Calculations on the band of the symmetric N-H stretch of hydrogen-bonded NH2 bonded to Si (one mode per cell) at the reacting site after the step N-H* + RuCp2 → N-Ru(C5H5)* + CpH on β-Si$_{3}$N$_{4}$(0001) with NH$_{2}$ and NH coverages of 6.0 and 6.0 nm⁻² (1.5 nm² cell) with DFT-PBEsol (remark: the product may have lower forms) yield a mean length of the stretching bonds of 1.026 Å.
With DFT-PBEsol, we obtain for the band of the O-H stretch of OH bonded to Hf (the 2nd highest in wavenumber of 3 such; one mode per cell) at the reacting site before the step Hf-O-H* + SiH(NMe2)3 → Hf-O-SiH(NMe2)2* + HNMe2 (earlier: HfCl4 binds at O-H and loses Cl as HCl, then H2O replaces the grafted group's Cl with OH, releasing HCl (three times)) on α-cristobalite SiO$_{2}$(101) surface with 4.9 single silanol groups per nm² (1.6 nm² cell) a mean length of the stretching bonds of 0.969 Å.
Calculations on the band of the W-F stretch of F bonded to Ru and W (2 modes per cell) at the reacting site after the step WF4* → WF3* + F* (earlier: WF6 dissociates at its bond to F, then the fragment gives F to the face) on clean Ru(0001) (1.0 nm² cell) with DFT-PBEsol (remark: the product may have lower forms) yield a mean length of the stretching bonds of 1.959 Å.
With DFT-PBEsol, we obtain for the band of the Si-C stretch of CH3 bonded to Si (one mode per cell) at the reacting site after the step Ga(CH3)3(g) → Ga(CH3)2* + CH3* (at two bonded surface atoms (bare Si and bare Si)) on otherwise hydrogen-covered silicon (110) face (1.3 nm² cell) (remark: the product may have lower forms) a mean length of the stretching bonds of 1.893 Å.
Calculations on the band of the Si-H stretch of SiH2 bonded to two O (the lower in wavenumber of 2 such; one mode per cell) at the reacting site after the step O-H* + O-SiH3* → (O)2SiH2* + H2 (earlier: SiH3(NiPr2) binds at O-H and loses NiPr2 as HNiPr2) on a-InGaZnO$_{4}$ (6.9 OH/nm²) (1.2 nm² cell) with r²SCAN+rVV10 (remark: one small patch, and a learned potential made the glass; the product may have lower forms) yield a mean length of the stretching bonds of 1.499 Å and a Cartesian force constant between the bond's two atoms (along the bond) of 14.5 eV/Å².
With rev-vdW-DF2, we obtain for the band of the antisymmetric Si-C stretch of CH3 bonded to Si (mixed with the rock of CH3 bonded to Si; one mode per cell) at the reacting site after the step SiMe3Cl → SiMe3* + Cl* on bare α-Al2O3(0001) (1.4 nm² cell) (remark: other bonds also changed, which the equation doesn't show; the product may have lower forms) a mean length of the stretching bonds of 1.864 Å.